DFT results

With GGA-PBEsol, we obtain for HfPd6Ag (space group Amm2) (remark: doubtful: it relaxed to a cell whose proportions differ from the given one's by over 8%) a mean density of states in a window of roughly ±0.4 eV centred on E_F of 0.796 states/eV per atom and a configurational energy (P4/mmm ordering taken as zero) of 4.660 meV per atom.
Calculations on tungsten triselenide (WSe₃) (space group C2/m, no. 12) with r²SCAN yield a mean density of states in a window of roughly ±0.4 eV centred on E_F of 0.522 states/eV per atom.
Calculations on Nb2TaVSi4Sb4 (space group I4mm) (on the lattice of Nb2TaVGe4Sb4) with GGA-PBEsol yield a mean density of states in a window of roughly ±0.4 eV centred on E_F of 0.291 states/eV per atom.
With MS-B86bl, we obtain for Pt2Ni3AgAl6 (space group Amm2) a mean density of states in a window of roughly ±0.4 eV centred on E_F of 0.326 states/eV per atom.
Calculations on Sn₅Si₈C (space group R3m, no. 160) with r²SCAN yield a mean density of states in a window of roughly ±0.4 eV centred on E_F of 0.143 states/eV per atom.
With GGA-PBEsol, we obtain for Ba₄AgAu₂Bi (space group R3m, no. 160) (R3m order with 50% unlike pairs) a mean density of states in a window of roughly ±0.4 eV centred on E_F of 0.564 states/eV per atom and a configurational energy (R-3m ordering taken as zero) of -6.564 meV per atom.
With TASK, we obtain for VMoGe₃As (space group Cm, no. 8) a mean density of states in a window of roughly ±0.4 eV centred on E_F of 0.297 states/eV per atom.
Calculations on NbPt₃Se₆Te₂ (space group P3m1, no. 156) with rev-vdW-DF2 yield a mean density of states in a window of roughly ±0.4 eV centred on E_F of 0.463 states/eV per atom.
With HSE06+D3(BJ), we obtain for Zr₄SSe₆Te (space group P3m1, no. 156) a mean density of states in a window of roughly ±0.4 eV centred on E_F of 0.143 states/eV per atom.
With r²SCAN, we obtain for Mn₂RuGa₃ (space group P4/mmm, no. 123) a mean density of states in a window of roughly ±0.4 eV centred on E_F of 0.542 states/eV per atom and a maximum spin magnetic moment on a single atom of 3.543 μ_B.
Calculations on PuIn₃ (space group Pm-3m, no. 221) with HSE yield a mean density of states in a window of roughly ±0.4 eV centred on E_F of 0.913 states/eV per atom.
With HSE, we obtain for Ru₅Rh (space group C2/m, no. 12) (+1.2% biaxial strain in the (001) plane) a mean density of states in a window of roughly ±0.4 eV centred on E_F of 0.721 states/eV per atom.
With HSE, we obtain for Hf₄ZrS₈Te₂ (space group P3m1, no. 156) a mean density of states in a window of roughly ±0.4 eV centred on E_F of 0.188 states/eV per atom.
With r²SCAN, we obtain for ZrMn₂Pd₉ (space group P4/mmm, no. 123) (+2.4% uniaxial strain along [100], other dimensions held) a mean density of states in a window of roughly ±0.4 eV centred on E_F of 0.641 states/eV per atom, a spin polarization near E_F of -9.27 % and a maximum spin magnetic moment on a single atom of 4.231 μ_B.
Calculations on Ga₃B₄N₆As (space group R3m, no. 160) with GGA-PBEsol yield a mean density of states in a window of roughly ±0.4 eV centred on E_F of 0.046 states/eV per atom.
With GGA-PBEsol, we obtain for La₂Nb₂O₇ (space group C2/m, no. 12) (on the lattice of La2Ti2O7) a mean density of states in a window of roughly ±0.4 eV centred on E_F of 0.400 states/eV per atom.